We ran r²SCAN+D3(BJ)-ATM on a neutral Sb vacancy (site 4 of 5) in Al7As2Sb5 (P1) (42-atom cell) (remark: doubtful: the moment doesn't fit the electron count, so bands are partly filled on this k-mesh) and found that its total spin moment per cell is 0.778 Bohr magnetons and its largest single-site spin moment (m_max) is 0.111 Bohr magnetons.
We ran PET-OMat-S (machine-learned potential) on SnScZr5Mg (#38) and found that its incompressibility is 85 GPa.